When tetragonal Sr2PdH4 (No. 139) is calculated with DFT-r2SCAN, the density is 4.526 g/cm³, the mean distance to the nearest neighbour is 2.091 Å, the lattice constant a is 3.819 Å, the lattice constant c is 14.38 Å and the mean distance from the Sr site to its 8 nearest neighbours is 2.576 Å.
We ran DFT-r2SCAN on monoclinic Al3InPAsSb2 (No. 8) and found that its density is 4.255 g/cm³, its mean distance to the nearest neighbour is 2.504 Å, its lattice constant a is 8.466 Å, its lattice constant b is 8.416 Å, its lattice constant c is 7.312 Å and its β of the conventional cell is 125.2 °.
When AgCuGa2S2Te2 (C2) is calculated with DFT-r2SCAN, the density is 5.407 g/cm³, the mean distance to the nearest neighbour is 2.429 Å, the lattice constant a is 8.177 Å, the lattice constant b is 11.33 Å, the lattice constant c is 5.752 Å and the β of the conventional cell is 133.4 °.
When MoNiGe (Pnma) is calculated with DFT-r2SCAN, the density is 9.380 g/cm³, the mean distance to the nearest neighbour is 2.418 Å, the lattice constant a is 6.170 Å, the lattice constant b is 3.639 Å, the lattice constant c is 7.167 Å and the mean distance from the Mo site to its 11 nearest neighbours is 2.750 Å.
We ran DFT-r2SCAN on orthorhombic BaCaIrAgN (No. 74) and found that its density is 7.289 g/cm³, its mean distance to the nearest neighbour is 2.511 Å, its lattice constant a is 7.535 Å, its lattice constant b is 7.617 Å, its lattice constant c is 7.804 Å and its mean distance from Ba to its 2 nearest neighbours is 2.847 Å.
When monoclinic Sn5SSe4 (No. 12) is calculated with DFT-r2SCAN, the density is 5.860 g/cm³, the mean distance to the nearest neighbour is 2.961 Å, the lattice constant a is 14.01 Å, the lattice constant b is 4.229 Å, the lattice constant c is 10.35 Å and the β of the conventional cell is 119.4 °.
We ran DFT-r2SCAN on tetragonal Pb2CuZnO4 (No. 123) and found that its density is 7.997 g/cm³, its mean distance to the nearest neighbour is 2.021 Å, its lattice constant a is 3.827 Å, its lattice constant c is 8.609 Å and its mean distance from the Pb site to its 8 nearest neighbours is 2.706 Å.
When VSnPtSe6 (Cm) is calculated with r2SCAN+D3(BJ), the density is 6.894 g/cm³, the mean distance to the nearest neighbour is 2.537 Å, the lattice constant a is 19.48 Å, the lattice constant b is 3.695 Å, the lattice constant c is 5.612 Å and the β of the conventional cell is 90.81 °.
When Ta2NbB4 (Immm) is calculated with DFT-r2SCAN, the density is 11.41 g/cm³, the mean distance to the nearest neighbour is 2.068 Å, the lattice constant a is 3.137 Å, the lattice constant b is 3.296 Å, the lattice constant c is 14.02 Å and the mean distance from the Nb site to its 12 nearest neighbours is 2.465 Å.
When monoclinic Ga3AlPN3 (No. 6) is calculated with DFT-HSE06, the density is 4.908 g/cm³, the mean distance to the nearest neighbour is 1.993 Å, the lattice constant a is 5.423 Å, the lattice constant b is 3.320 Å, the lattice constant c is 5.809 Å and the β of the conventional cell is 90.44 °.
When Zr2Au4ZnAl (P-3m1) is calculated with DFT-r2SCAN, the density is 11.97 g/cm³, the mean distance to the nearest neighbour is 2.722 Å, the lattice constant a is 4.443 Å, the lattice constant c is 8.621 Å and the mean distance from the Au site to its 11 nearest neighbours is 2.858 Å.
When rhombohedral Ta6CN5 (No. 155) is calculated with DFT-r2SCAN, the density is 14.86 g/cm³, the mean distance to the nearest neighbour is 2.228 Å, the lattice constant a is 5.115 Å, the lattice constant c is 17.27 Å and the mean distance from the Ta site to its 6 nearest neighbours is 2.231 Å.